Simulation summary

an O vacancy with 2 La in place of 2 Hf beside it near the interface of monoclinic HfO2(001) on amorphous SiO2, 0.7 Å into the monoclinic HfO2 from interface 1 by r2SCAN meta-GGA (remark: one site in one model; one charge is only metastable; the same calculation in HSE06 missed its lab check) => transition level above valence band of monoclinic HfO2 (+1/0) -0.41 eV, transition level above valence band of monoclinic HfO2 (-1/-2) 4.83 eV